Calculated properties

Task: estimate the transition-state theory on PBEsol result for one adsorbed Al atom at an A-type step (square microfacet) of Al(111) with an alternating Al–Ti step edge (remark: the same calculation in r2SCAN+rVV10 missed its lab check on barriers; probably depends on the cell's size; the added element's arrangement is assumed).
Answer: rate per path of descending the step by a hop (25 °C) 14000 s⁻¹, rate per path of descending the step by a hop (100 °C) 740000 s⁻¹, rate per path of descending the step by a hop (250 °C) 6.8e+07 s⁻¹ and rate per path of descending the step by a hop (400 °C) 8.3e+08 s⁻¹

Q: What does transition-state theory on r2SCAN+rVV10 with PBEsol's prefactor give for an isolated Al adatom at a close-packed step edge of Nb(110) (remark: this method missed its lab check on barriers; the program warned about an electronic state; the slab's magnetism may be an artefact)?
A: The rate per path of descending the step by a hop (25 °C) is 0.00018 s⁻¹, the rate per path of descending the step by a hop (100 °C) is 0.37 s⁻¹, the rate per path of descending the step by a hop (250 °C) is 2200 s⁻¹ and the rate per path of descending the step by a hop (400 °C) is 270000 s⁻¹.

Task: estimate the transition-state theory on r2SCAN+rVV10 with PBEsol's prefactor result for a single Cu adatom at an A step (with a square microfacet) of Hf(0001) (remark: this method missed its lab check on barriers; the slab's magnetism may be an artefact).
Answer: rate per path of descending the step by a hop (25 °C) 1.5 s⁻¹, rate per path of descending the step by a hop (100 °C) 430 s⁻¹, rate per path of descending the step by a hop (250 °C) 260000 s⁻¹ and rate per path of descending the step by a hop (400 °C) 9.3e+06 s⁻¹

Task: estimate the transition-state theory on r2SCAN+rVV10 result for a single In adatom at a B step (with a triangular microfacet) of Zn(0001) (remark: this method missed its lab check on barriers).
Answer: rate per path of descending the step by a hop (25 °C) 5e+08 s⁻¹, rate per path of descending the step by a hop (100 °C) 2.2e+09 s⁻¹, rate per path of descending the step by a hop (250 °C) 1.2e+10 s⁻¹ and rate per path of descending the step by a hop (400 °C) 3e+10 s⁻¹

Task: estimate the transition-state theory on RPBE with PBEsol's prefactor result for an isolated Zn adatom at a close-packed step edge of Ta(110) (remark: the same calculation in r2SCAN+rVV10 missed its lab check on barriers).
Answer: rate per path of descending the step by a hop (25 °C) 4.2e+07 s⁻¹, rate per path of descending the step by a hop (100 °C) 3.5e+08 s⁻¹, rate per path of descending the step by a hop (250 °C) 3.9e+09 s⁻¹ and rate per path of descending the step by a hop (400 °C) 1.5e+10 s⁻¹

Q: What does transition-state theory on r2SCAN+rVV10 with PBEsol's prefactor give for an isolated Co adatom at a close-packed step edge of Pd(100) (remark: this method missed its lab check on barriers; the slab's magnetism may be an artefact)?
A: The rate per path of descending the step by a hop (25 °C) is 2.5e-08 s⁻¹, the rate per path of descending the step by a hop (100 °C) is 0.00029 s⁻¹, the rate per path of descending the step by a hop (250 °C) is 12 s⁻¹ and the rate per path of descending the step by a hop (400 °C) is 4600 s⁻¹.